At the RPBE level, a two-dimensional crystal of CoVS2Br2 shows a magnetization M of 0.35 μB per atom.

According to DFT-HSE06, cubic perovskite SrMnO3 (at 4.5 GPa) has a magnetization M of 0.60 μB per atom.

At the DFT-HSE06 level, Ba2TiMnO6 (space group Fm-3m, cubic) (remark: not the ground state) shows a magnetization M of 0.30 μB per atom.

According to DFT-PBEsol, Ti3Ru2Al3 (space group Pmm2) (+0.8% uniaxial strain along [100]) has a magnetization M of 0.06 μB per atom.

At the DFT-r2SCAN level, CuCo6Ni5 (space group P3m1, trigonal) shows a magnetization M of 1.20 μB per atom.

According to DFT-r2SCAN, SrFeTaO5 (space group C2/c, monoclinic) has a magnetization M of 0.00 μB per atom.

At the DFT (LDA) level, GdScO3 (space group P3m1) shows a magnetization M of 1.40 μB per atom.

At the DFT-HSE06 level, MnTe2 (space group Fd-3m, cubic) shows a magnetization M of 1.02 μB per atom.

According to PBEsol+SOC, B2 MnAu (space group Pm-3m) has a magnetization M of 0.00 μB per atom.

According to DFT-r2SCAN, Ni2Te2O9 (space group Fdd2, orthorhombic) has a magnetization M of 0.15 μB per atom.

According to DFT-PBE, L10 MnGa has a magnetization M of 1.24 μB per atom.

According to DFT-PBE, MnBi (space group P63/mmc) has a magnetization M of 1.73 μB per atom. Experiment gives MnBi (P63/mmc) a saturation moment per atom of 1.9 μB (low-temperature phase (LTP), low temperature, approximate, magnetometer).